Computed values

Crystal	Space group	System	Theory	Remark	Result
Os4Al13	C2/m	(010) surface, ending in Os4Al13 over Os4Al13	r2SCAN	-	surface energy 1.8 J/m²
vanadium aluminum carbide MAX phase	-	Fe in dilute solid solution	r2SCAN	it replaces Al	heat of solution at saturation 0.51 eV; change of volume -1.4 Å³ per solute atom; solute moment 3.0 μB
C40 CrSi2	P6222	(10-11) surface, ending in 2 Si over Si, from the bulk band edges	r2SCAN	-	ionization energy 4.8 eV
hexagonal YPt2In	P6_3/mmc, #194	(0001) surface plane, terminated by Pt over In	r2SCAN	-	work function 4.5 eV
chalcocyanite (copper(II) sulfate)	-	(010) surface plane, terminated by half a plane of O over half a plane of SO2, half a plane of O and Cu, from the bulk band edges	r2SCAN	-	electron affinity 7.7 eV
C40 tantalum digermanide	P6_422, #181	(0001) surface plane, terminated by TaGe2 over TaGe2	r2SCAN	-	tensile surface stress averaged over directions 3.2 N/m
monoclinic Hg2(AsO4)F	C2/c, #15	Cl_O defect, Wyckoff position 8f (0.14, 0.3, 0.36)	r2SCAN with HSE06 band edges	-	transition level above valence band (+1/0) 2.18 eV; transition level below conduction band (+1/0) 0.03 eV
Gd3CuSiS7	P63	(10-10) surface, ending in S over S and Gd, from the bulk band edges	r2SCAN	-	ionization energy 5.8 eV